formula & symmetry & case & theory & remark & result \\
\hline
bare monoclinic HfO2(-111) & - & surface O atom (bonded to H and 2 Hf; 0.1 Å above the adsorbate-free surface's top heavy atom) beside reacted acetylacetone (enol) (split into C5H7O2 (on Hf) and H (on O)), coverage 0.76 per nm² & r2SCAN ΔSCF on r2SCAN+rVV10 geometries & its lab check passed, but had no case like this; other products may be lower & oxygen 1s ionisation energy referred to the adsorbate-free surface's vacuum level after calibration against a single measured line 537.00 eV; O 1s binding energy shift relative to the substrate peak 1.52 eV; initial-state component of the O 1s binding energy shift with respect to the substrate line 0.41 eV; final-state contribution to the O 1s core-level shift relative to the substrate peak 1.11 eV \\
a-SiO2 with an OH site density of 4.1 sites/nm² & - & MoO2Cl2 adsorbed on a full inhibitor layer of butyltrihydroxysilane (bound by Si(nBu)(OH)3 + H* → SiC4H11O2* + H2O; 2.8 per nm²), 1.45 nm² cell & r2SCAN+rVV10 & not checked against measurements; one patch of a glass that a learned potential made; the slab has a lower form & molecular ΔE_ads (negative for binding) -1.06 eV \\
bare AlN(10-10) surface & - & reaction Sc (adatom) + Al (top layer) → Sc (top layer) + Al (adatom) (an adatom's exchange into the top layer), 1.23 nm² cell & transition-state theory on HSE06-D3(BJ)//r2SCAN+rVV10 & not checked against measurements & log₁₀ of the first-order rate constant for barrier crossing at 1100 °C, in s⁻¹ 7.6; log₁₀ of the first-order rate constant for barrier crossing at 1350 °C, in s⁻¹ 8.5; log₁₀ of the first-order rate constant for barrier crossing at 1600 °C, in s⁻¹ 9.1 \\
low-density amorphous InGaZnO4 (5.24 g/cm³) & - & O atom (neighbours Ga at 1.86 Å (which has 4 O), Ga at 1.86 Å (4 O), In at 2.17 Å (5 O)), defect-free, quenched sample 3, 1 eV broadening, energy scale calibrated to ZnO's measured peak & r2SCAN with half a core hole & such values missed their lab check; a learned potential made the glass & O K-edge absorption onset at a cross section of 0.25 Mb 532.06 eV; O K-edge XAS intensity-weighted average energy (IWAE, 528–548 eV) 538.96 eV; location of the 1st of 3 maxima in the O K-edge absorption cross-section 534.6 eV; O K-edge absorption peak energy (2nd of 3 peaks) 537.9 eV; O K-edge XAS peak energy E_peak (3rd of 3) 541.7 eV \\
SiGe (F-43m) with In replacing 1.56% of the Ge atoms (3.7×10²⁰ cm⁻³) & - & ordered alloy, periodic array of neutral dopants, at the undoped r2SCAN lattice, no spin-orbit coupling & DFT (r2SCAN) & not checked against measurements & depth of the Fermi level below the VBM (pristine host, same hole density, compensating jellium) 0.190 eV \\
decomposition of adsorbed Sc(CH3C(CH2)CH3)Br2 to adsorbed ScBr2 and CH3C(CH2)CH3 species on the Al/Sc-terminated (111) surface of Al3Sc & - & - & r2SCAN+rVV10//rev-vdW-DF2 & this method puts whole depositions too far uphill & energy of reaction with all species adsorbed separately 0.47 eV \\
CoSi2 & Fm-3m & Na on Si's site, rich limits set by the pure elements or spontaneous vacancies, ignoring other compounds & PBEsol on r2SCAN geometries & not checked against measurements & Na impurity formation energy in the Co-rich limit, referenced to bulk Na 2.81 eV; Na impurity formation energy in the Si-rich limit, referenced to bulk Na 3.68 eV \\
a regular Si-N bond near the interface of nitrided SiO2 on 4H-SiC(11-20) & - & 0.8 Å into the 4H-SiC from interface 1, total charge 0, reaction: among the atoms of Si-N + HF, a step that breaks F-H and forms Si-F and N-H & DFT (r2SCAN) & one path at one site in one model; a more direct path may be much lower; only H's modes are counted; not checked against measurements & zero-point energy correction to the forward activation energy, with hydrogen -0.105 eV; zero-point energy contribution to the forward reaction barrier for deuterium -0.074 eV; change in reverse barrier height due to zero-point energy, H case -0.141 eV; zero-point contribution to the barrier of the back reaction with deuterium -0.100 eV; ΔZPE of reaction for H 0.036 eV; reaction ZPE change, products minus reactants, with D 0.025 eV \\
zinc-blende Si0.5Ge0.5 & - & interstitial Au (Au_i) diffusion, an ordered alloy, path: the lowest for long-range travel, charge -1 & DFT (r2SCAN) & a rival form or path lies close; not checked against measurements & ΔP_min, lowest principal value of the transition-state elastic dipole tensor less the orientational average of the ground-state one (P > 0 for expansion) -10.9 eV; intermediate principal component of the activation elastic dipole, saddle point minus orientation-averaged ground state (positive if it expands the crystal) 5.9 eV; largest eigenvalue of ΔP_ij = P_ij(saddle) − ⟨P_ij(ground state)⟩ averaged over orientations (positive for lattice expansion) 5.9 eV \\
a-Ta2O5 with an OH site density of 4.7 sites/nm² & - & tetrakis(dimethylamido)hafnium adsorbed on a full inhibitor layer of aniline (bound by aniline + OH* → C6H6N* + H2O; 3.9 per nm²), 1.27 nm² cell, gas at 10 Pa & transition-state theory on rev-vdW-DF2//r2SCAN+rVV10 & not checked against measurements; one patch of a glass that a learned potential made; the slab has a lower form; with estimated vibrations & log10 of the equilibrium site occupancy (fraction of sites) by the intact molecule at 250 °C, neglecting reactions -9.7 \\
gas-phase reaction MoO2F2 → MoOF2 + O & - & - & CCSD(T)//PBE0-D3(BJ) & not checked against measurements & 298 K enthalpy of reaction 614.4 kJ/mol \\
the gas-phase reaction Si(CH3)3(OCH3) + Si(OH)3(Si(OH)3) → Si(CH3)3(Si(OH)3) + Si(OH)3(OCH3) & - & second reactant: a molecular model of an oxygen vacancy, which is an Si-Si bond; surface modeled: silica & PBE0-D3(BJ)//ωB97X-D3(BJ) & not checked against measurements & ΔH‡ (298 K, singlet path, vs. separated reactants) 131.3 kJ/mol \\
polar orthorhombic (Pca21) Hf0.5Zr0.5O2 with Si on 6.25% of the cation sites & - & (111) film at -1% biaxial strain, one quasi-random Hf15Zr15Si2O64 cell, lowest unconstrained path found for polarization reversal in 32 formula units & r2SCAN+rVV10 & - & transition-state volume per cation 33.10 Å^3; calculated E_gap (at the transition state) 4.54 eV \\
Si(111) with every top Si atom bearing a single H & - & etch step (*Si)3SiF + H2O(g) → (*Si)2SiF(OH) + *SiH (H2O breaking the Si-Si back bond), 1.15 nm² cell & r2SCAN+rVV10 & - & ZPVE correction to the activation barrier from the adsorbed state -0.12 eV; zero-point correction to the apparent activation barrier, measured from the separated reactants -0.06 eV; ΔZPE_ads (before reaction) 0.05 eV; ZPVE correction to ΔE_rxn (product relative to separated reactants) 0.02 eV \\
pristine W(110) & - & reaction MoO2Cl2 → MoOCl2* + O* at a full inhibitor layer of pyridine (bound by pyridine → C5H4N* + ½ H2; 4.7 per nm²), 1.48 nm² cell & rev-vdW-DF2//r2SCAN+rVV10 & not checked against measurements; the inhibitors move aside, over an unknown barrier; the top may be a constrained point on the way into the layer & apparent activation energy relative to the separated reactants -0.26 eV; transition-state destabilization by the inhibitor (positive if raised), inhibited minus uninhibited surface at their respective best sites 4.11 eV \\
pristine Mo(110) & - & H2 adsorbed on a full inhibitor layer of benzenethiol (bound by PhSH → C6H5* + S* + ½ H2; 2.0 per nm²), 1.54 nm² cell, gas at 10 Pa & transition-state theory on optB88-vdW//r2SCAN+rVV10 & r2SCAN+rVV10 missed its lab check on layers' densities and losses & log10 of the equilibrium site occupancy (fraction of sites) by the intact molecule at 250 °C, neglecting reactions -7.5 \\